Calculated properties

compound, case, theory, remark, result
CH2CHCHCH on the (10-15) surface of ruthenium, -, r2SCAN+rVV10//rev-vdW-DF2, the same calculation in rev-vdW-DF2 missed its lab check, energy of formation from CH4(g) and H2(g) 2.73 eV
Mo(C6H6) adsorbed on Mo(110) already carrying 10.7 O adatoms per square nanometre, cell cross-section 1.12 nm^2, optB88-vdW//rev-vdW-DF2, the same calculation in rev-vdW-DF2 missed its lab check on clean surfaces; the layer has a lower arrangement that the search missed, "formation energy relative to Mo(s), CH4(g) and H2(g) 5.49 eV"
fluorine substituting for oxygen in amorphous InGaZnO4 generated with a cooling rate of 270 K/ps, "Fermi level at the conduction band edge, reference states ½F2 and ½O2, oxygen site with original nearest neighbors Zn (1.93 Å) and In (2.06, 2.13 Å)", DFT-HSE06, a learned potential made the glass; not checked against measurements; one site in one model, E_f (q = +1) -1.54 eV; E_f (q = -1) 0.63 eV